DFT results

SevenNet-0 (machine-learned potential) predicts that HfNiSi2 in Pmn21 has a bulk modulus of 153 GPa.